Simulation summary

With r2SCAN ΔSCF on r2SCAN+rVV10 geometries, we obtain for a surface Ti atom (bonded to 3 N, and to O and Ru of the adsorbate; 0.2 Å above the adsorbate-free surface's top heavy atom) beside reacted RuO4 (split into Ru (on Ti) and 4 × O (on Ti)) on bare TiN(111), ending in Ti (at a coverage of 1.08/nm²) (remark: its lab check passed, but had no case like this; other products may be lower) a XPS chemical shift of Ti 2p3/2 from the substrate component of -0.07 eV, an initial-state term of ΔE$_B$(Ti 2p3/2) relative to the substrate line of -0.25 eV and a ΔBE_final(Ti 2p3/2) vs. substrate peak of 0.18 eV.